Calculated properties

C3H3BrO2 (Cmc21, #36) by r2SCAN+rVV10 (remark: doubtful) -> me* 4.38 m_e
ZnAl4As4S (R3m, #160), -3.6% (0001) biaxial strain, out-of-plane dimension fixed by DFT-HSE06 -> me* 0.32 m_e
Hf2Zr2S5Se3 (Pm), +3% shear strain between [100] and [010] by rev-vdW-DF2 -> me* 0.41 m_e
GaAl4P2As3 (I-4m2, #119) by DFT-PBEsol (remark: doubtful) -> me* 0.32 m_e
Na3BrI2 (Imm2, #44) by DFT-PBEsol -> me* 0.36 m_e
Y2SnTe4 (Cm, #8), P = 1.5 GPa by GLLB-SC -> me* 0.36 m_e
Al2Se5 (C2/m, #12), P = 1.5 GPa by r2SCAN+D3(BJ) -> me* 0.27 m_e
LaSn2BiO6 (R-3), +0.5% uniaxial strain along [11-20] by optB88-vdW -> me* 0.73 m_e
Au3Bi3Te5Se (Cm, #8) by DFT-HSE06 -> me* 0.16 m_e
Ga2S2Te (I41md), -3% biaxial strain in the (110) plane, other dimensions held by EV93 (remark: doubtful) -> me* 0.44 m_e
C6H16O14 (P-1, #2), P = 8 GPa by rVV10 -> me* 0.69 m_e
ZrO2 (zirconium oxide) (P42/nmc, #137), applied [100]–[001] shear of +0.75% by vdW-DF -> me* 0.85 m_e
MgBeHg2Te4 (P3m1, #156) by DFT-r2SCAN -> me* 0.07 m_e
SrTi3O7 (P21/m) by DFT-PBEsol -> me* 1.59 m_e
Ga2Al3BAs6 (Cm, #8), +1.2% isotropic strain within the (010) plane by EV93 -> me* 0.18 m_e
As2S2Se (R3m, #160), +1% isotropic strain within the (0001) plane by r2SCAN+D3(BJ) -> me* 0.20 m_e
Cu4Cl2IBr (I-4, #82) by AM05 -> me* 0.18 m_e
C10H2F4O2Te (P-1) by r2SCAN+D3(BJ) -> me* 1.10 m_e
chalcopyrite silver aluminum disulfide, applied [110]–[001] shear of +3% by PBEsol+D3(BJ) -> me* 0.22 m_e
PbZn5S5Se (P3m1, #156), same cell size and shape as HgZn5S5Se by DFT-HSE06 -> me* 1.00 m_e
BaLuTe2Br (P4/mmm) by DFT-PBEsol -> me* 0.21 m_e
C4H10N2O2 (Pnma, #62), +0.8% isotropic strain within the (100) plane by PBEsol+D3 -> me* 2.36 m_e
wurtz-kesterite Ag2ZnSiS4, under uniaxial strain of +0.5% in the [001] direction by DFT-r2SCAN -> me* 0.22 m_e
K3SeF (Pm-3m, #221), same cell size and shape as K3TeF by DFT-PBEsol -> me* 0.29 m_e